With PET-OMAD-S (machine-learned potential), we obtain for trigonal In$_6$N$_4$PAs (P3m1, trigonal) a bulk modulus of 93 GPa.

With HSE12s, we obtain for monoclinic SrPbNb$_2$O$_8$ (C2/m, monoclinic) a bulk modulus of 50 GPa.

Calculations on CoPtCu (P4/nmm) with PBEsol yield a bulk modulus of 224 GPa.

With PET-MAD-S 1.6 (machine-learned potential), we obtain for MgBe3H4F4 (C2) a bulk modulus of 9 GPa.

With HSE06, we obtain for orthorhombic RuAl$_5$ (Pmmm, orthorhombic) a bulk modulus of 125 GPa.

Calculations on CaMn3O6 (R3) with PET-OMat-S (machine-learned potential) yield a bulk modulus of 136 GPa.

With PBEsol, we obtain for BaRu2BP (I4mm) a bulk modulus of 95 GPa.

With PET-OMAD-S (machine-learned potential), we obtain for monoclinic K$_4$AuBr$_2$Cl (P2/m, monoclinic) a bulk modulus of 13 GPa.

With EAM (force field), we obtain for monoclinic Ti$_2$Ag$_3$ (C2/m, monoclinic) a bulk modulus of 111 GPa.

Calculations on monoclinic Sc$_3$In$_2$YN$_6$ (P2/m, monoclinic) with PBEsol yield a bulk modulus of 190 GPa.

With HSE06, we obtain for cubic Mg$_7$ZnSi$_4$ (P$\bar{4}$3m, cubic) a bulk modulus of 59 GPa.

With HSE06, we obtain for LaLu2In3 (P4/mmm) a bulk modulus of 58 GPa.

Calculations on Ni2PdInSn2 (Imma) with PBEsol yield a bulk modulus of 124 GPa.

With PET-OMat-S (machine-learned potential), we obtain for ZnCd3STe3 (R3m) a bulk modulus of 40 GPa.

With SevenNet-0 (machine-learned potential), we obtain for Si2MoWO10 (P-1) a bulk modulus of 69 GPa.

Calculations on TiCu3S4 (P-43m) with MACE-MPA-0 (machine-learned potential) yield a bulk modulus of 34 GPa.

With PBEsol, we obtain for monoclinic PbNbP$_2$O$_8$ (C2/m, monoclinic) a bulk modulus of 69 GPa.

With PBEsol, we obtain for rhombohedral NaRuPb$_2$O$_6$ (R3, rhombohedral) a bulk modulus of 71 GPa.

With PBEsol, we obtain for rhombohedral Hf$_3$ON (R3m, rhombohedral) a bulk modulus of 209 GPa.

Calculations on tetragonal LaSiAl$_3$ (I4mm, tetragonal) with HSE06 yield a bulk modulus of 80 GPa.

With r2SCAN, we obtain for Hf2NbIrO8 (Cmm2) a bulk modulus of 244 GPa.

With PBEsol, we obtain for trigonal NaInGeF$_6$ (P312, trigonal) a bulk modulus of 25 GPa.

With HSE06, we obtain for rhombohedral Sc$_2$Ru$_3$Pt (R$\bar{3}$m, rhombohedral) a bulk modulus of 205 GPa.

With PET-OMat-S (machine-learned potential), we obtain for tetragonal HfZrCo$_2$As$_2$ (P$\bar{4}$m2, tetragonal) a bulk modulus of 145 GPa.

Calculations on WTi4 (C2/m) with PBEsol yield a bulk modulus of 135 GPa.

Calculations on tetragonal Ni$_3$In (I4/mmm, tetragonal) with PBEsol yield a bulk modulus of 179 GPa.

Calculations on La2Al2Se3S (Pm) with PBEsol yield a bulk modulus of 65 GPa.

Calculations on orthorhombic TaTi$_3$Mo$_4$ (Pmmm, orthorhombic) with PET-OMat-S (machine-learned potential) yield a bulk modulus of 179 GPa.

With PET-OMAD-S (machine-learned potential), we obtain for MoRh2Zn (I4/mmm) a bulk modulus of 237 GPa.

With HSE06, we obtain for tetragonal Ni$_2$Ag$_2$Zn (I4/mmm, tetragonal) a bulk modulus of 122 GPa.

Calculations on orthorhombic Hf$_3$NbC$_4$ (Cmmm, orthorhombic) with PBEsol yield a bulk modulus of 268 GPa.

Calculations on hexagonal HfMoNi$_6$ (P$\bar{6}$m2, hexagonal) with PET-OMat-S (machine-learned potential) yield a bulk modulus of 204 GPa.